Relaxed structures from a DFT study of Pd on Zr's site in HfZrO4 (P-1)

They can include metastable forms and reference structures, such as a clean host or a free molecule. Learned potentials proposed many of the starting structures, and made any amorphous part.

A periodic cell (Hf24O96PdZr23, charge -1, atomic moments summing to 1 μB), relaxed in r2SCAN with forces of up to 0.11 eV/Å left:
144
Lattice="4.2063 -10.4216 -5.2528 -4.2767 -10.3946 5.2606 -6.9153 -0.0147 -10.4522" pbc="T T T"
Zr -3.579 -10.664 -14.156
O -2.45 -9.126 -12.932
O -4.324 -11.317 -12.265
Pd -0.829 -10.281 -12.264
O -4.302 -6.121 -12.257
Hf -3.126 -12.785 -11.521
Hf -3.096 -7.661 -11.52
O -4.872 -13.89 -11.255
O -4.863 -8.687 -11.262
O -6.742 -16.899 -10.563
O -6.729 -11.704 -10.562
O -6.715 -6.503 -10.564
O -6.679 -1.294 -10.559
O -1.623 -11.728 -10.504
O -2.187 -9.022 -10.185
O -3.933 -17.345 -9.673
O -3.928 -6.924 -9.656
O -3.943 -12.141 -9.648
Hf -5.646 -18.425 -9.367
Hf -5.626 -13.237 -9.364
Hf -0.506 -8.096 -9.41
Hf -5.612 -8.036 -9.365
Hf -5.579 -2.844 -9.365
Zr -2.692 -10.628 -8.959
Zr -7.862 -15.855 -8.906
Zr -2.729 -15.85 -8.945
Zr -7.848 -10.644 -8.92
Zr -2.692 -5.455 -8.946
Zr -7.827 -5.435 -8.922
O -4.464 -14.75 -8.654
O -4.468 -9.553 -8.653
O 0.694 -9.568 -8.668
O -4.42 -4.347 -8.653
O -1.117 -6.598 -7.972
O -6.281 -16.999 -7.942
O -6.273 -11.781 -7.941
O -1.112 -11.782 -7.935
O -6.248 -6.572 -7.948
O -6.197 -1.405 -7.946
O -6.768 -14.273 -7.706
O -1.641 -14.268 -7.73
O -6.766 -9.06 -7.715
O -1.592 -9.09 -7.682
O -6.732 -3.855 -7.711
O -3.454 -16.496 -7.028
O -8.567 -11.283 -6.989
O -3.434 -11.298 -7.018
O 1.712 -11.304 -7.034
O -8.548 -6.075 -7.01
O -3.412 -6.091 -7.014
Zr -5.182 -15.401 -6.732
Zr -5.156 -10.193 -6.75
Zr -0.022 -10.207 -6.742
Zr -5.148 -4.988 -6.737
Hf -2.342 -18.051 -6.324
Hf -7.395 -12.807 -6.293
Hf -2.267 -12.804 -6.316
Hf -7.383 -7.594 -6.308
Hf -2.238 -7.609 -6.317
O -4.066 -19.099 -6.056
O -9.133 -8.624 -6.062
O -9.114 -13.882 -6.013
O -3.984 -13.885 -6.023
O -3.956 -8.679 -6.03
O 1.172 -8.685 -6.037
O -3.96 -3.46 -6.035
O -0.728 -16.918 -5.355
O -5.847 -16.877 -5.323
O -5.817 -11.695 -5.327
O -0.694 -11.703 -5.332
O -5.805 -6.492 -5.333
O -0.672 -6.498 -5.345
O -1.174 -14.353 -5.115
O -6.308 -14.335 -5.091
O -6.274 -9.132 -5.117
O -1.145 -9.143 -5.094
O -6.274 -3.942 -5.096
O -1.141 -3.943 -5.118
O -3.053 -17.382 -4.437
O -8.132 -12.172 -4.389
O -3.014 -12.164 -4.407
O 2.122 -12.162 -4.43
O -2.992 -6.961 -4.411
O 2.135 -6.953 -4.44
O -2.967 -1.772 -4.402
Hf -4.736 -13.24 -4.123
Hf 0.397 -13.236 -4.146
Hf -4.718 -8.025 -4.133
Hf 0.421 -8.033 -4.138
Hf -4.721 -2.793 -4.13
Zr -1.848 -15.868 -3.723
Zr -6.925 -10.639 -3.71
Zr -1.821 -10.643 -3.699
Zr -1.814 -5.432 -3.701
O -8.618 -9.502 -3.606
O -3.572 -14.757 -3.425
O 1.563 -14.746 -3.442
O -3.55 -9.544 -3.421
O 1.601 -9.538 -3.432
O -3.547 -4.346 -3.427
O -0.259 -16.979 -2.735
O -5.355 -11.782 -2.704
O -0.236 -11.776 -2.726
O -5.362 -6.57 -2.72
O -0.223 -6.574 -2.729
O -0.763 -19.469 -2.49
O -5.872 -14.265 -2.468
O -0.745 -14.266 -2.497
O -5.853 -9.06 -2.491
O -0.715 -9.065 -2.488
O -0.704 -3.859 -2.495
O -2.565 -16.505 -1.795
O -7.606 -11.253 -1.761
O -2.542 -11.289 -1.777
O -2.53 -6.086 -1.783
Zr -4.293 -15.404 -1.504
Zr 0.848 -15.381 -1.516
Zr -4.281 -10.193 -1.499
Zr 0.87 -10.195 -1.513
Zr -4.267 -4.991 -1.507
Zr 0.893 -5.005 -1.521
Hf -1.39 -18.005 -1.077
Hf -1.376 -12.808 -1.077
Hf -1.36 -7.599 -1.078
Hf -1.334 -2.397 -1.075
Hf -6.512 -12.802 -1.045
O -3.099 -13.882 -0.791
O -3.08 -8.674 -0.795
O -3.06 -3.469 -0.794
O -4.928 -11.694 -0.084
O -0.302 -19.532 0.14
O -0.289 -14.334 0.124
O -5.404 -9.137 0.136
O -0.272 -9.133 0.12
O -0.239 -3.931 0.118
O -2.125 -12.159 0.829
O -2.114 -6.946 0.822
Hf -3.847 -13.226 1.116
Hf -3.837 -8.018 1.102
Zr -6.068 -10.632 1.549
O -2.679 -14.742 1.818
O -2.675 -9.545 1.802
O -4.474 -11.764 2.532
Zr -3.381 -10.171 3.742

A periodic cell (Hf12O48PdZr11), relaxed in HSE06 with forces of up to 0.23 eV/Å left:
72
Lattice="-6.0065 5.1987 -5.2178 -6.0416 -5.2094 -5.2139 -3.3502 0.0228 10.493" pbc="T T T"
O -8.504 -0.88 -7.034
Pd -10.188 0.101 -6.989
Hf -7.363 -2.414 -6.284
Hf -7.416 2.755 -6.319
O -9.174 1.61 -6.048
O -10.916 -1.12 -5.372
O -6.282 -3.94 -5.066
O -6.255 1.247 -5.109
O -11.549 1.446 -4.876
O -8.13 3.437 -4.456
O -8.099 -1.737 -4.404
Hf -9.834 -2.786 -4.114
Hf -9.862 2.34 -4.113
Zr -12.042 -0.161 -3.678
Zr -6.933 -0.223 -3.68
O -8.632 0.877 -3.376
O -5.357 -1.358 -2.711
O -10.485 -1.34 -2.711
O -5.238 3.886 -2.729
O -5.806 1.387 -2.491
O -5.782 -3.927 -2.417
O -10.919 1.33 -2.394
O -12.805 -0.887 -1.769
O -7.645 -0.885 -1.789
O -2.548 -0.897 -1.81
O -7.649 4.297 -1.847
Zr -14.505 0.207 -1.451
Zr -9.325 0.233 -1.469
Zr -4.246 0.236 -1.507
Hf -6.419 2.873 -1.051
Hf -6.444 -2.417 -1.03
O -8.197 -3.492 -0.767
O -8.146 1.743 -0.752
O -3.056 1.744 -0.799
O -10.032 -1.267 -0.088
O -4.912 -1.221 -0.098
O -5.36 1.327 0.142
O -10.47 1.278 0.189
O -12.35 -1.702 0.838
O -7.276 -1.657 0.815
O -7.183 3.52 0.814
Hf -8.935 -2.823 1.122
Hf -8.898 2.408 1.13
Zr -11.098 -0.233 1.544
Zr -6.031 -0.211 1.543
Zr -0.926 -0.239 1.507
O -2.611 0.892 1.806
O -7.787 -4.311 1.884
O -12.845 0.899 1.877
O -7.727 0.915 1.873
O -4.473 -1.35 2.515
O -9.593 -1.348 2.543
O -9.589 3.852 2.544
O -10.085 -3.862 2.803
O -10.05 1.335 2.777
O -4.909 1.351 2.758
O -6.776 -0.891 3.445
Zr -3.35 0.227 3.72
Zr -8.476 0.228 3.757
Hf -5.584 -2.383 4.183
Hf -5.559 2.839 4.152
O -7.297 -3.499 4.518
O -7.271 1.724 4.47
O -4.012 -1.257 5.133
O -9.133 -1.271 5.166
O -9.164 3.926 5.158
O -4.473 1.28 5.38
O -6.331 -1.723 6.079
Hf -8.017 2.389 6.331
Hf -8.069 -2.781 6.383
Zr -5.135 -0.211 6.788
O -6.853 0.889 7.079

A periodic cell (Hf12O48PdZr11, charge -1, net moment 1 μB), relaxed in HSE06 with forces of up to 0.12 eV/Å left:
72
Lattice="-6.0065 5.1987 -5.2178 -6.0416 -5.2094 -5.2139 -3.3502 0.0228 10.493" pbc="T T T"
O -8.477 -0.885 -7.028
Pd -10.179 0.089 -6.983
Hf -7.357 -2.408 -6.283
Hf -7.409 2.783 -6.297
O -9.103 1.757 -5.987
O -10.935 -1.186 -5.35
O -6.275 -3.938 -5.074
O -6.254 1.248 -5.098
O -11.53 1.435 -4.882
O -8.101 -1.741 -4.403
O -8.108 3.489 -4.416
Hf -9.847 -2.783 -4.121
Hf -9.824 2.35 -4.131
Zr -12.033 -0.173 -3.695
Zr -6.923 -0.238 -3.669
O -8.617 0.875 -3.367
O -5.407 3.752 -2.785
O -5.342 -1.382 -2.706
O -10.478 -1.337 -2.703
O -5.814 1.301 -2.466
O -5.8 -3.93 -2.434
O -10.913 1.325 -2.396
O -12.796 -0.877 -1.774
O -7.649 -0.909 -1.788
O -2.523 -0.863 -1.814
O -7.673 4.317 -1.804
Zr -14.506 0.212 -1.462
Zr -9.332 0.225 -1.468
Zr -4.242 0.228 -1.5
Hf -6.432 2.86 -1.07
Hf -6.428 -2.436 -1.034
O -8.198 -3.483 -0.763
O -8.154 1.732 -0.755
O -3.054 1.745 -0.801
O -10.041 -1.266 -0.079
O -4.912 -1.221 -0.097
O -5.363 1.311 0.145
O -10.473 1.278 0.186
O -12.363 -1.709 0.848
O -7.268 -1.664 0.816
O -7.198 3.514 0.816
Hf -8.932 -2.818 1.122
Hf -8.906 2.408 1.129
Zr -6.031 -0.213 1.54
Zr -0.905 -0.233 1.529
Zr -11.119 -0.229 1.561
O -12.823 0.911 1.842
O -2.62 0.905 1.821
O -7.782 -4.314 1.867
O -7.733 0.909 1.863
O -9.569 -1.344 2.543
O -4.475 -1.342 2.514
O -9.578 3.872 2.52
O -10.082 -3.85 2.792
O -10.042 1.35 2.784
O -4.928 1.363 2.757
O -6.772 -0.882 3.446
Zr -3.354 0.236 3.716
Zr -8.48 0.23 3.752
Hf -5.58 -2.384 4.173
Hf -5.57 2.842 4.159
O -7.303 -3.48 4.489
O -7.28 1.731 4.455
O -4.019 -1.257 5.128
O -9.14 3.946 5.134
O -9.13 -1.264 5.172
O -4.476 1.286 5.377
O -6.331 -1.716 6.07
Hf -8.045 2.38 6.341
Hf -8.057 -2.804 6.388
Zr -5.138 -0.208 6.781
O -6.857 0.89 7.074

A periodic cell (Hf12O48PdZr11, charge -2), relaxed in HSE06 with forces of up to 0.31 eV/Å left:
72
Lattice="-6.0065 5.1987 -5.2178 -6.0416 -5.2094 -5.2139 -3.3502 0.0228 10.493" pbc="T T T"
O -8.46 -0.796 -6.91
Hf -7.353 -2.385 -6.297
Hf -7.317 2.85 -6.296
O -9.067 1.905 -6.063
Pd -9.962 0.164 -5.981
O -10.98 -1.411 -5.26
O -6.267 -3.952 -5.164
O -6.258 1.262 -5.09
O -11.397 1.264 -5.037
O -8.084 -1.778 -4.36
O -8.065 3.502 -4.401
Hf -9.827 -2.848 -4.095
Hf -9.754 2.408 -4.116
Zr -12.049 -0.25 -3.658
Zr -6.898 -0.249 -3.662
O -8.573 0.905 -3.359
O -5.468 3.706 -2.781
O -10.456 -1.353 -2.683
O -5.285 -1.336 -2.694
O -6.028 -3.744 -2.629
O -5.808 1.268 -2.45
O -10.919 1.328 -2.446
O -7.639 -0.903 -1.771
O -2.466 -0.814 -1.794
O -7.654 4.332 -1.751
O -12.767 -0.858 -1.744
Zr -9.362 0.213 -1.472
Zr -4.229 0.204 -1.492
Zr -14.501 0.25 -1.487
Hf -6.429 -2.447 -1.108
Hf -6.448 2.818 -1.1
O -8.212 -3.463 -0.777
O -8.175 1.715 -0.76
O -3.055 1.754 -0.803
O -10.038 -1.267 -0.071
O -4.896 -1.284 -0.089
O -5.357 1.228 0.149
O -10.491 1.278 0.159
O -7.207 -1.751 0.846
O -7.22 3.473 0.843
O -12.336 -1.772 0.887
Hf -8.95 -2.791 1.127
Hf -8.93 2.384 1.124
Zr -6.033 -0.24 1.543
Zr -11.269 -0.17 1.634
Zr -0.814 -0.191 1.577
O -12.894 0.879 1.655
O -7.759 -4.334 1.817
O -2.655 0.819 1.81
O -7.751 0.864 1.833
O -4.461 -1.356 2.518
O -9.555 3.884 2.521
O -9.57 -1.341 2.562
O -10.07 -3.83 2.75
O -10.039 1.388 2.782
O -4.936 1.358 2.763
O -6.748 -0.844 3.467
Zr -8.493 0.225 3.741
Zr -3.343 0.229 3.721
Hf -5.582 -2.387 4.17
Hf -5.561 2.823 4.187
O -7.339 -3.4 4.387
O -7.298 1.748 4.44
O -4.007 -1.26 5.13
O -9.078 3.968 5.137
O -9.139 -1.241 5.176
O -4.478 1.279 5.368
O -6.315 -1.714 6.07
Hf -8.069 -2.831 6.383
Hf -8.048 2.39 6.371
Zr -5.141 -0.204 6.775
O -6.857 0.881 7.074

A periodic cell (Hf12O48PdZr11, charge -3, net moment 1 μB), relaxed in HSE06 with forces of up to 0.18 eV/Å left:
72
Lattice="-6.0065 5.1987 -5.2178 -6.0416 -5.2094 -5.2139 -3.3502 0.0228 10.493" pbc="T T T"
O -8.376 -0.884 -7.001
Hf -7.331 -2.399 -6.301
Hf -7.327 2.853 -6.283
O -9.073 1.993 -6.067
Pd -9.978 0.13 -5.99
O -6.248 -3.971 -5.155
O -11.044 -1.477 -5.169
O -6.257 1.255 -5.086
O -11.545 1.374 -4.949
O -8.069 -1.789 -4.354
O -8.05 3.501 -4.375
Hf -9.762 2.372 -4.161
Hf -9.827 -2.838 -4.09
Zr -6.898 -0.254 -3.653
Zr -12.031 -0.23 -3.673
O -8.559 0.909 -3.344
O -5.464 3.699 -2.764
O -10.438 -1.351 -2.66
O -5.275 -1.337 -2.691
O -6.026 -3.743 -2.628
O -10.911 1.308 -2.428
O -5.806 1.269 -2.442
O -7.634 -0.901 -1.769
O -2.45 -0.779 -1.783
O -12.763 -0.857 -1.749
O -7.65 4.338 -1.739
Zr -14.495 0.243 -1.485
Zr -9.355 0.209 -1.464
Zr -4.231 0.207 -1.483
Hf -6.418 -2.458 -1.094
Hf -6.453 2.818 -1.074
O -8.226 -3.452 -0.788
O -3.057 1.758 -0.795
O -8.167 1.708 -0.742
O -10.048 -1.265 -0.06
O -4.892 -1.27 -0.088
O -5.358 1.207 0.153
O -10.481 1.285 0.16
O -7.237 -1.701 0.832
O -7.274 3.511 0.846
O -12.343 -1.784 0.874
Hf -8.939 -2.794 1.127
Hf -8.931 2.384 1.136
Zr -6.026 -0.245 1.544
Zr -11.261 -0.196 1.637
Zr -0.808 -0.199 1.585
O -12.886 0.864 1.628
O -7.776 -4.334 1.829
O -2.654 0.809 1.811
O -7.733 0.886 1.85
O -4.463 -1.374 2.515
O -9.562 3.885 2.526
O -9.475 -1.352 2.554
O -10.075 -3.834 2.751
O -10.038 1.38 2.79
O -4.933 1.361 2.764
O -6.73 -0.837 3.481
Zr -8.489 0.22 3.743
Zr -3.341 0.226 3.718
Hf -5.572 -2.394 4.171
Hf -5.562 2.825 4.185
O -7.336 -3.394 4.38
O -7.297 1.748 4.442
O -4.011 -1.257 5.13
O -9.064 3.963 5.15
O -9.127 -1.248 5.184
O -4.48 1.278 5.369
O -6.306 -1.724 6.082
Hf -8.061 -2.841 6.392
Hf -8.053 2.388 6.375
Zr -5.141 -0.202 6.777
O -6.86 0.878 7.07

A periodic cell (Hf12O48PdZr11, charge -4), relaxed in HSE06:
72
Lattice="-6.0065 5.1987 -5.2178 -6.0416 -5.2094 -5.2139 -3.3502 0.0228 10.493" pbc="T T T"
Pd -9.675 1.043 -7.434
O -8.434 -0.999 -7.093
Hf -7.351 -2.4 -6.323
Hf -7.357 2.813 -6.251
O -8.936 1.748 -5.758
O -6.301 -3.979 -5.189
O -10.997 -1.382 -5.16
O -6.229 1.24 -5.048
O -11.479 1.381 -4.909
O -8.093 -1.751 -4.381
O -8.077 3.522 -4.342
Hf -9.84 -2.791 -4.116
Hf -9.796 2.353 -4.063
Zr -12.003 -0.215 -3.693
Zr -6.913 -0.25 -3.636
O -8.594 0.875 -3.285
O -5.462 3.712 -2.766
O -6.14 -3.713 -2.655
O -5.311 -1.316 -2.698
O -10.427 -1.336 -2.643
O -10.907 1.324 -2.386
O -5.796 1.291 -2.427
O -2.491 -0.864 -1.788
O -7.619 -0.902 -1.725
O -12.733 -0.834 -1.712
O -7.639 4.356 -1.72
Zr -4.236 0.195 -1.485
Zr -14.456 0.243 -1.437
Zr -9.332 0.211 -1.413
Hf -6.394 -2.477 -1.064
Hf -6.4 2.87 -1.043
O -8.204 -3.451 -0.759
O -3.058 1.726 -0.795
O -8.154 1.738 -0.734
O -10.029 -1.274 -0.054
O -4.862 -1.276 -0.08
O -5.362 1.228 0.149
O -10.489 1.296 0.194
O -12.279 -1.893 0.891
O -7.209 -1.714 0.873
O -7.248 3.508 0.87
O -13.184 0.552 1.073
Hf -8.92 2.395 1.149
Hf -8.923 -2.809 1.15
Zr -6.017 -0.223 1.55
Zr -11.315 -0.227 1.62
Zr -0.819 -0.199 1.567
O -7.787 -4.373 1.823
O -2.674 0.829 1.818
O -7.719 0.881 1.832
O -9.459 -1.346 2.549
O -9.559 3.89 2.535
O -4.462 -1.351 2.553
O -10.088 -3.85 2.74
O -9.97 1.377 2.816
O -4.934 1.38 2.757
O -6.686 -0.765 3.5
Zr -8.477 0.222 3.748
Zr -3.325 0.243 3.72
O -7.42 -3.239 4.224
Hf -5.584 -2.374 4.174
Hf -5.551 2.819 4.186
O -7.307 1.77 4.429
O -9.102 3.919 5.139
O -4.005 -1.253 5.15
O -9.154 -1.243 5.185
O -4.465 1.264 5.362
O -6.312 -1.752 6.066
Hf -8.085 -2.816 6.317
Hf -8.043 2.388 6.387
Zr -5.124 -0.217 6.79
O -6.865 0.839 7.067

A periodic cell (Hf12O48PdZr11), relaxed in DD-RSH-CAM with forces of up to 0.19 eV/Å left:
72
Lattice="-6.0065 5.1987 -5.2178 -6.0416 -5.2094 -5.2139 -3.3502 0.0228 10.493" pbc="T T T"
O -8.528 -0.903 -7.055
Pd -10.178 0.097 -6.992
Hf -7.369 -2.414 -6.285
Hf -7.422 2.753 -6.327
O -9.179 1.587 -6.044
O -10.935 -1.121 -5.38
O -6.269 -3.937 -5.054
O -6.241 1.252 -5.099
O -11.551 1.459 -4.858
O -8.144 3.452 -4.48
O -8.108 -1.719 -4.425
Hf -9.823 -2.788 -4.109
Hf -9.863 2.338 -4.114
Zr -12.044 -0.159 -3.681
Zr -6.941 -0.223 -3.682
O -8.617 0.899 -3.357
O -5.372 -1.352 -2.722
O -10.5 -1.342 -2.721
O -5.24 3.907 -2.74
O -5.786 1.39 -2.482
O -5.761 -3.928 -2.404
O -10.902 1.327 -2.383
O -7.657 4.278 -1.87
O -12.82 -0.909 -1.795
O -7.663 -0.909 -1.814
O -2.565 -0.921 -1.835
Zr -14.499 0.207 -1.451
Zr -9.318 0.234 -1.469
Zr -4.239 0.238 -1.51
Hf -6.422 2.878 -1.053
Hf -6.444 -2.418 -1.028
O -3.039 1.716 -0.773
O -8.184 -3.514 -0.744
O -8.132 1.721 -0.73
O -10.046 -1.267 -0.093
O -4.927 -1.214 -0.108
O -10.457 1.278 0.199
O -5.347 1.336 0.152
O -12.359 -1.68 0.815
O -7.29 -1.636 0.791
O -7.201 3.546 0.79
Hf -8.93 -2.826 1.125
Hf -8.893 2.406 1.129
Zr -11.105 -0.234 1.548
Zr -6.037 -0.212 1.543
Zr -0.93 -0.242 1.507
O -2.591 0.91 1.832
O -7.771 -4.289 1.91
O -12.843 0.906 1.905
O -7.709 0.937 1.896
O -9.608 -1.348 2.534
O -4.488 -1.349 2.504
O -9.603 3.853 2.533
O -10.071 -3.866 2.815
O -10.035 1.328 2.786
O -4.891 1.347 2.77
O -6.792 -0.912 3.422
Zr -3.344 0.224 3.721
Zr -8.469 0.23 3.757
Hf -5.59 -2.385 4.18
Hf -5.565 2.839 4.151
O -7.286 -3.519 4.54
O -7.26 1.704 4.495
O -4.026 -1.261 5.124
O -9.179 3.922 5.147
O -9.143 -1.275 5.156
O -4.459 1.28 5.389
O -6.342 -1.705 6.056
Hf -8.009 2.395 6.336
Hf -8.064 -2.778 6.386
Zr -5.141 -0.211 6.789
O -6.834 0.913 7.099

A periodic cell (Hf12O48PdZr11, charge -1, net moment 1 μB), relaxed in DD-RSH-CAM with forces of up to 0.14 eV/Å left:
72
Lattice="-6.0065 5.1987 -5.2178 -6.0416 -5.2094 -5.2139 -3.3502 0.0228 10.493" pbc="T T T"
O -8.498 -0.908 -7.052
Pd -10.175 0.09 -6.99
Hf -7.361 -2.407 -6.285
Hf -7.414 2.784 -6.296
O -9.089 1.738 -5.964
O -10.946 -1.188 -5.362
O -6.263 -3.936 -5.066
O -6.241 1.248 -5.088
O -11.521 1.443 -4.869
O -8.114 -1.719 -4.427
O -8.12 3.516 -4.439
Hf -9.84 -2.784 -4.119
Hf -9.816 2.353 -4.13
Zr -12.04 -0.173 -3.7
Zr -6.929 -0.24 -3.668
O -8.6 0.897 -3.344
O -5.423 3.755 -2.797
O -5.357 -1.381 -2.716
O -10.495 -1.335 -2.714
O -5.797 1.296 -2.457
O -5.787 -3.93 -2.423
O -10.898 1.323 -2.387
O -12.812 -0.901 -1.8
O -7.666 -0.932 -1.812
O -2.541 -0.889 -1.839
O -7.687 4.296 -1.826
Zr -14.499 0.212 -1.462
Zr -9.325 0.226 -1.468
Zr -4.236 0.228 -1.499
Hf -6.435 2.862 -1.073
Hf -6.433 -2.435 -1.032
O -3.039 1.72 -0.777
O -8.185 -3.505 -0.737
O -8.14 1.711 -0.732
O -10.055 -1.268 -0.088
O -4.926 -1.221 -0.107
O -10.46 1.28 0.196
O -5.35 1.315 0.154
O -12.376 -1.687 0.824
O -7.28 -1.643 0.794
O -7.214 3.537 0.79
Hf -8.926 -2.817 1.125
Hf -8.9 2.407 1.13
Zr -6.037 -0.215 1.539
Zr -0.911 -0.232 1.53
Zr -11.125 -0.229 1.56
O -2.603 0.928 1.848
O -7.766 -4.291 1.891
O -12.808 0.929 1.87
O -7.715 0.931 1.887
O -9.584 -1.341 2.533
O -4.491 -1.337 2.507
O -9.594 3.874 2.509
O -10.066 -3.854 2.802
O -10.027 1.346 2.794
O -4.911 1.359 2.768
O -6.789 -0.905 3.422
Zr -3.347 0.237 3.719
Zr -8.473 0.23 3.752
Hf -5.586 -2.384 4.171
Hf -5.576 2.843 4.156
O -7.29 -3.503 4.512
O -7.266 1.708 4.48
O -4.032 -1.259 5.118
O -9.152 3.945 5.124
O -9.142 -1.268 5.162
O -4.463 1.288 5.388
O -6.346 -1.696 6.047
Hf -8.042 2.381 6.343
Hf -8.052 -2.808 6.388
Zr -5.146 -0.209 6.78
O -6.841 0.915 7.098

A periodic cell (Hf12O48PdZr11, charge -2), relaxed in DD-RSH-CAM with forces of up to 0.11 eV/Å left:
72
Lattice="-6.0065 5.1987 -5.2178 -6.0416 -5.2094 -5.2139 -3.3502 0.0228 10.493" pbc="T T T"
O -8.473 -0.824 -6.935
Hf -7.359 -2.386 -6.294
Hf -7.324 2.85 -6.296
Pd -9.954 0.15 -5.984
O -9.041 1.879 -6.027
O -10.988 -1.416 -5.264
O -6.254 -3.951 -5.158
O -6.245 1.264 -5.081
O -11.365 1.255 -5.025
O -8.097 -1.759 -4.378
O -8.077 3.529 -4.419
Hf -9.827 -2.848 -4.097
Hf -9.747 2.413 -4.116
Zr -12.056 -0.25 -3.659
Zr -6.906 -0.247 -3.664
O -8.57 0.917 -3.345
O -5.497 3.695 -2.797
O -10.475 -1.35 -2.69
O -5.302 -1.331 -2.704
O -6.021 -3.743 -2.629
O -10.903 1.329 -2.432
O -5.794 1.262 -2.44
O -12.783 -0.88 -1.769
O -7.65 -0.925 -1.794
O -2.484 -0.84 -1.821
O -7.671 4.313 -1.773
Zr -9.355 0.211 -1.47
Zr -4.224 0.201 -1.49
Zr -14.498 0.252 -1.482
Hf -6.43 -2.452 -1.106
Hf -6.454 2.819 -1.102
O -8.193 -3.488 -0.754
O -3.043 1.728 -0.78
O -8.16 1.693 -0.741
O -10.044 -1.271 -0.08
O -4.905 -1.291 -0.098
O -5.345 1.224 0.158
O -10.475 1.281 0.167
O -7.219 -1.728 0.824
O -7.236 3.498 0.818
O -12.35 -1.749 0.869
Hf -8.942 -2.79 1.126
Hf -8.926 2.385 1.122
Zr -6.04 -0.24 1.539
Zr -11.281 -0.165 1.635
Zr -0.823 -0.184 1.576
O -12.864 0.922 1.676
O -7.744 -4.312 1.842
O -2.644 0.843 1.836
O -7.736 0.887 1.856
O -4.475 -1.351 2.511
O -9.571 3.888 2.51
O -9.58 -1.337 2.554
O -10.056 -3.832 2.756
O -10.02 1.384 2.79
O -4.922 1.357 2.775
O -6.764 -0.867 3.441
Zr -8.484 0.226 3.746
Zr -3.336 0.231 3.725
Hf -5.589 -2.386 4.175
Hf -5.566 2.826 4.19
O -7.327 -3.419 4.404
O -7.282 1.726 4.463
O -4.02 -1.259 5.121
O -9.092 3.966 5.125
O -9.155 -1.241 5.168
O -4.465 1.285 5.378
O -6.332 -1.684 6.046
Hf -8.064 -2.832 6.38
Hf -8.046 2.391 6.37
Zr -5.15 -0.203 6.773
O -6.844 0.906 7.099

A periodic cell (Hf12O48PdZr11, charge -3, net moment 1 μB), relaxed in DD-RSH-CAM with forces of up to 0.16 eV/Å left:
72
Lattice="-6.0065 5.1987 -5.2178 -6.0416 -5.2094 -5.2139 -3.3502 0.0228 10.493" pbc="T T T"
O -8.382 -0.933 -7.047
Hf -7.335 -2.405 -6.295
Hf -7.335 2.855 -6.28
Pd -9.99 0.11 -6.047
O -9.053 1.982 -6.027
O -11.062 -1.486 -5.156
O -6.232 -3.973 -5.148
O -6.244 1.256 -5.075
O -11.513 1.371 -4.934
O -8.086 -1.765 -4.376
O -8.06 3.534 -4.386
Hf -9.755 2.385 -4.156
Hf -9.829 -2.837 -4.091
Zr -6.905 -0.255 -3.655
Zr -12.043 -0.23 -3.672
O -8.564 0.914 -3.34
O -5.496 3.684 -2.78
O -10.459 -1.346 -2.663
O -5.289 -1.335 -2.698
O -6.018 -3.739 -2.629
O -10.896 1.309 -2.413
O -5.793 1.259 -2.431
O -12.78 -0.88 -1.773
O -7.646 -0.923 -1.793
O -2.465 -0.802 -1.808
O -7.664 4.324 -1.754
Zr -14.49 0.244 -1.479
Zr -9.349 0.206 -1.463
Zr -4.223 0.203 -1.48
Hf -6.418 -2.464 -1.084
Hf -6.46 2.819 -1.074
O -8.206 -3.477 -0.762
O -3.046 1.732 -0.771
O -8.149 1.685 -0.725
O -10.053 -1.269 -0.067
O -4.901 -1.275 -0.097
O -5.345 1.201 0.163
O -10.464 1.29 0.163
O -12.359 -1.757 0.849
O -7.243 -1.684 0.813
O -7.297 3.536 0.823
Hf -8.928 -2.792 1.127
Hf -8.93 2.385 1.134
Zr -6.032 -0.247 1.541
Zr -11.266 -0.193 1.629
Zr -0.818 -0.193 1.588
O -12.851 0.909 1.646
O -2.642 0.836 1.842
O -7.763 -4.314 1.854
O -7.719 0.907 1.871
O -4.474 -1.366 2.509
O -9.477 -1.347 2.544
O -9.577 3.888 2.518
O -10.06 -3.835 2.76
O -10.019 1.375 2.799
O -4.92 1.36 2.777
O -6.744 -0.86 3.455
Zr -8.479 0.218 3.746
Zr -3.334 0.231 3.726
Hf -5.577 -2.392 4.175
Hf -5.566 2.827 4.189
O -7.325 -3.412 4.396
O -7.282 1.724 4.464
O -4.025 -1.254 5.121
O -9.077 3.96 5.138
O -9.144 -1.249 5.176
O -4.468 1.286 5.383
O -6.323 -1.692 6.059
Hf -8.053 -2.84 6.387
Hf -8.051 2.389 6.373
Zr -5.149 -0.199 6.778
O -6.847 0.905 7.096
